r2SCAN-D4//ωB97X-D3(BJ) run on electron-impact ion-pair formation from gas-phase TaF₂(NH₂) giving TaF(NH₂)⁺ and F⁻ (remark: not checked against measurements; a ground state's spin is unsure) finished: 0 K thermochemical threshold energy = 10.35 eV
r2SCAN-D4//ωB97X-D3(BJ) run on the gas-phase dissociative electron attachment e⁻ + Ru(allyl)Br(CO) → Ru(allyl)Br⁻ + CO (remark: not checked against measurements) finished: 0 K thermochemical threshold energy = 0.70 eV
B2GP-PLYP-D3(BJ)//ωB97X-D3(BJ) run on the gas-phase dissociative electron attachment e⁻ + TiCpCl2 → TiCpCl + Cl⁻ (remark: not checked against measurements) finished: 0 K thermochemical threshold energy = 0.98 eV
B2GP-PLYP-D3(BJ)//ωB97X-D3(BJ) run on gas-phase DI channel e⁻ + Zr(O)H → 2e⁻ + ZrH⁺ + O (remark: not checked against measurements) finished: 0 K thermochemical threshold energy = 14.67 eV
PBE0-D3(BJ)//ωB97X-D3(BJ) run on gas-phase negative ion formation via e⁻ + HfHF → HfH⁻ + F (remark: not checked against measurements) finished: 0 K thermochemical threshold energy = 6.29 eV
PBE0-D3(BJ)//ωB97X-D3(BJ) run on gas-phase DI channel e⁻ + ZnH(NiPr₂) → 2e⁻ + Zn(NiPr₂)⁺ + H (remark: not checked against measurements; a ground state's spin is unsure) finished: 0 K thermochemical threshold energy = 10.19 eV
PBE0-D3(BJ)//ωB97X-D3(BJ) run on fragmentation of an isolated AlH₂(OSiH₃) molecule into AlH₂⁻ and SiH₃O upon electron attachment (remark: not checked against measurements) finished: 0 K thermochemical threshold energy = 4.54 eV
PBE0-D3(BJ)//ωB97X-D3(BJ) run on dissociative electron attachment to gas-phase TiOF yielding O⁻ and TiF (remark: not checked against measurements) finished: 0 K thermochemical threshold energy = 5.19 eV
B2GP-PLYP-D3(BJ)//ωB97X-D3(BJ) run on gas-phase dissociative ionization e⁻ + Si(OMe)3(StBu) → Si(OMe)3⁺ + StBu + 2 e⁻ (remark: not checked against measurements) finished: 0 K thermochemical threshold energy = 10.01 eV
r2SCAN-D4//ωB97X-D3(BJ) run on gas-phase dissociative electron attachment e⁻ + 4-FC6H4NH2 → C6H5FN (SMILES [NH]c1ccc(F)cc1) + H⁻, parent molecule: 4-fluoroaniline (remark: not checked against measurements) finished: 0 K thermochemical threshold energy = 2.96 eV
CCSD(T)//ωB97X-D3(BJ) run on gas-phase dissociative electron attachment e⁻ + SiH3(nPr) → SiH3 + nPr⁻ (remark: not checked against measurements) finished: 0 K thermochemical threshold energy = 3.62 eV
CCSD(T)//ωB97X-D3(BJ) run on the gas-phase dissociative ionization e⁻ + GeH(NH2) → GeH⁺ + NH2 + 2 e⁻ (remark: not checked against measurements) finished: 0 K thermochemical threshold energy = 11.54 eV
CCSD(T)//ωB97X-D3(BJ) run on reaction W(N₂)(g) + e⁻ → W⁻(g) + N₂⁺(g) + e⁻ (remark: not checked against measurements; includes a large, rough spin-orbit shift; a ground state's spin is unsure) finished: 0 K thermochemical threshold energy = 14.99 eV
B2GP-PLYP-D3(BJ)//ωB97X-D3(BJ) run on gas-phase dissociative electron attachment e⁻ + SnHMe2 → SnMe2⁻ + H (remark: not checked against measurements) finished: 0 K thermochemical threshold energy = 1.13 eV
ωB97M-V//ωB97X-D3(BJ) run on gas-phase dissociative electron attachment e⁻ + TeH(vinyl) → Te(vinyl) + H⁻ (remark: not checked against measurements) finished: 0 K thermochemical threshold energy = 1.86 eV
r2SCAN-D4//ωB97X-D3(BJ) run on gas-phase dissociative electron attachment e⁻ + AlCl(OiPr) → Al(OiPr) + Cl⁻ (remark: not checked against measurements) finished: 0 K thermochemical threshold energy = -0.29 eV
B2GP-PLYP-D3(BJ)//ωB97X-D3(BJ) run on electron-impact ion-pair formation from gas-phase VS₂ giving VS⁺ and S⁻ (remark: not checked against measurements; spin-contaminated) finished: 0 K thermochemical threshold energy = 9.76 eV
PBE0-D3(BJ)//ωB97X-D3(BJ) run on the gas-phase dissociative electron attachment e⁻ + ZnMe2 → ZnMe⁻ + CH3 (remark: not checked against measurements) finished: 0 K thermochemical threshold energy = 2.30 eV
B2GP-PLYP-D3(BJ)//ωB97X-D3(BJ) run on the gas-phase dissociative electron attachment e⁻ + Mg(CF3)Cl → MgCl + CF3⁻ (remark: not checked against measurements) finished: 0 K thermochemical threshold energy = 1.03 eV
r2SCAN-D4//ωB97X-D3(BJ) run on gas-phase dissociative electron attachment e⁻ + ZnMe(CH2SiMe3) → ZnMe + CH2SiMe3⁻ (remark: not checked against measurements) finished: 0 K thermochemical threshold energy = 2.30 eV
PBE0-D3(BJ)//ωB97X-D3(BJ) run on the gas-phase dissociative ionization e⁻ + TiCl4(NH3) → TiCl4⁺ + NH3 + 2 e⁻ (remark: not checked against measurements) finished: 0 K thermochemical threshold energy = 11.82 eV
B2GP-PLYP-D3(BJ)//ωB97X-D3(BJ) run on gas-phase dissociative ionization e⁻ + BMe3(AsH3) → BMe3 + AsH3⁺ + 2 e⁻ (remark: not checked against measurements) finished: 0 K thermochemical threshold energy = 9.71 eV
r2SCAN-D4//ωB97X-D3(BJ) run on the gas-phase dissociative ionization e⁻ + GeMe2F → GeMe2 + F⁺ + 2 e⁻ (remark: not checked against measurements; a structure keeps a stray imaginary mode) finished: 0 K thermochemical threshold energy = 22.08 eV
r2SCAN-D4//ωB97X-D3(BJ) run on the gas-phase dissociative electron attachment e⁻ + GaCl3(OMe2) → GaCl2(OMe2)⁻ (as loosely held pieces) + Cl (remark: not checked against measurements) finished: 0 K thermochemical threshold energy = 1.91 eV
B2GP-PLYP-D3(BJ)//ωB97X-D3(BJ) run on dissociative electron attachment to gas-phase SiF₃(NiPr₂) yielding F⁻ and SiF₂(NiPr₂) (remark: not checked against measurements) finished: 0 K thermochemical threshold energy = 3.59 eV
B2GP-PLYP-D3(BJ)//ωB97X-D3(BJ) run on the gas-phase dissociative electron attachment e⁻ + ZnCl(O2CH) → ZnCl⁻ + O2CH (remark: not checked against measurements) finished: 0 K thermochemical threshold energy = 2.43 eV
r2SCAN-D4//ωB97X-D3(BJ) run on dissociative electron attachment to gas-phase SiF₂ yielding F⁻ and SiF (remark: not checked against measurements) finished: 0 K thermochemical threshold energy = 3.23 eV
B2GP-PLYP-D3(BJ)//ωB97X-D3(BJ) run on gas-phase ion-pair formation e⁻ + TeMe(SH) → TeMe⁺ + SH⁻ + e⁻ (remark: not checked against measurements) finished: 0 K thermochemical threshold energy = 8.28 eV
PBE0-D3(BJ)//ωB97X-D3(BJ) run on dissociative ionization of gaseous BCl₂(PH₃) by electron impact to give BCl₂ + PH₃⁺ + 2 e⁻ (remark: not checked against measurements) finished: 0 K thermochemical threshold energy = 10.74 eV
CCSD(T)//ωB97X-D3(BJ) run on appearance of Cl⁺ from gaseous InClI under electron impact (co-products: InI + 2 e⁻) (remark: not checked against measurements) finished: 0 K thermochemical threshold energy = 14.85 eV
CCSD(T)//ωB97X-D3(BJ) run on gas-phase dissociative ionization e⁻ + AlMe(Me-amd) → Al(Me-amd) + CH3⁺ + 2 e⁻, Me-amd: N,N'-dimethylacetamidinato (remark: not checked against measurements) finished: 0 K thermochemical threshold energy = 11.81 eV
CCSD(T)//ωB97X-D3(BJ) run on electron-impact ion-pair formation from gas-phase MoF₃Cl₂ giving MoF₂Cl₂⁺ and F⁻ (remark: not checked against measurements; some of this molecule's thresholds have a large triples correction) finished: 0 K thermochemical threshold energy = 9.42 eV